Nb₂SiTe₂ (space group R3m) by r2SCAN+rVV10 => net magnetization 0.0 μB per atom
chalcopyrite copper aluminum telluride by r2SCAN+rVV10 => net magnetization 0.0 μB per atom
BaYS₂ (space group R3̄m) by r²SCAN => net magnetization 0.0 μB per atom
Hf₂PdPt₅ (space group P6̄2m) by r²SCAN => net magnetization 0.0 μB per atom
SrPtBe (space group P2₁3) by r2SCAN+rVV10 => net magnetization 0.0 μB per atom
TlCuSiTe₄ (space group I4̄) by r2SCAN+rVV10 => net magnetization 0.0 μB per atom
Sc₃Zr (space group I4/mmm) by PBE => net magnetization 0.0 μB per atom
CoAs (space group Pnma) by r²SCAN => net magnetization 0.2 μB per atom
scandium oxysulphide (space group P6₃/mmc) by r2SCAN+rVV10 => net magnetization 0.0 μB per atom
Ba₄BiAs (space group P4/nmm) by PBE => net magnetization 0.0 μB per atom
BaHfSi₃O₉ (space group P6̄c2) by r²SCAN => net magnetization 0.0 μB per atom
K4SiO4 (space group P42/nmc) by r²SCAN => net magnetization 0.0 μB per atom
neptunium(VI) oxide (space group I4/mcm) by r²SCAN => net magnetization 0.0 μB per atom
Ti₂OsAu₂ (space group I4/mmm) by r2SCAN+rVV10 => net magnetization 0.0 μB per atom
lanthanum tungsten nitride (space group Pna2₁) by r2SCAN+rVV10 => net magnetization 0.0 μB per atom
YAgTe2 (space group P-421m) by r2SCAN+rVV10 => net magnetization 0.0 μB per atom
Ca₃AsN (space group Pnma) by r2SCAN+rVV10 => net magnetization 0.0 μB per atom
AgTi2NbS6 (space group R-3) by r2SCAN+rVV10 => net magnetization 0.0 μB per atom
LiAgI₂ (space group R3̄m) by r2SCAN+rVV10 => net magnetization 0.0 μB per atom
CsCu₂Si (space group P6₃/mmc) by r2SCAN+rVV10 => net magnetization 0.0 μB per atom
ZrSnBr₆ (space group R3̄) by r2SCAN+rVV10 => net magnetization 0.0 μB per atom
Ca2ZnN2 (space group I4/mmm) by r²SCAN => net magnetization 0.0 μB per atom
SmTiO₃Cl (space group C2/m) by r²SCAN (remark: 4f moments left out) => net magnetization 0.0 μB per atom
NiBe₄Al (space group P6₃mc) by r²SCAN => net magnetization 0.0 μB per atom
La₂Cu₂Ag (space group I4/mmm) by PBE => net magnetization 0.0 μB per atom
ThRhP (space group P3̄m1) by r²SCAN => net magnetization 0.0 μB per atom
Cs₅Ca₂Sn₂Cl₁₃ (space group I4mm) by r2SCAN+rVV10 => net magnetization 0.0 μB per atom
BaAlSi (space group P-6m2) by r2SCAN+rVV10 => net magnetization 0.0 μB per atom
Ag₂IBr (space group R3̄m) by r2SCAN+rVV10 => net magnetization 0.0 μB per atom
MgIr₃ (space group Imm2) by r²SCAN => net magnetization 0.0 μB per atom
SrSn (space group Cmcm) by PBE => net magnetization 0.0 μB per atom
α-magnesium dihydride (space group P4₂/mnm) by r²SCAN => net magnetization 0.0 μB per atom